Simulation summary

## F-terminated α-cristobalite SiO₂(101) (4.9 F/nm²), surface F atom (bonded to Si; level with the surface's top heavy atom; one of 4 alike)
r²SCAN+rVV10 results
F–Si bond length: 1.57 Å

## Si, Se–F complex (Se_Si–Fᵢ), defect charge +1, C1 point symmetry
RPBE at r²SCAN's lattice results
bond length r(F–Si) at the defect centre (64-site cell, one-point Brillouin-zone sampling): 1.641 Å